PBE+D3(BJ) gives a sheet of beta-InSe [P63/mmc] (1 layer) a cleavage energy of 0.29 J/m^2.
r2SCAN+rVV10 gives a sheet of MoCrO5S [Pm] (1 layer) (remark: doubtful) a cleavage energy of 0.24 J/m^2.
PBE+D3(BJ) predicts that an atomically thin sheet of ordered InSe0.5S0.5 [P3m1] (1 monolayer) has a cleavage energy of 0.30 J/m^2.
r2SCAN+D3(BJ) gives an atomically thin sheet of δ-GaSe (1 monolayer) a cleavage energy of 0.26 J/m^2.
r2SCAN+D3(BJ) gives a sheet of GeCrTe3 [R-3] (1 layer) a cleavage energy of 0.33 J/m^2.
rVV10 predicts that a sheet of CoC2N2S2 [C2/m] (3 layers) has a cleavage energy of 0.32 J/m^2.
PBE+D3(BJ) predicts that an atomically thin sheet of BiSb5Se3Te6 [Cm] (2-layer stack) has a cleavage energy of 0.44 J/m^2.
PET-OMat-S+D3(BJ) (machine-learned potential) predicts that an atomically thin sheet of CdI2-type HfSe2 (1 monolayer) has a cleavage energy of 0.42 J/m^2.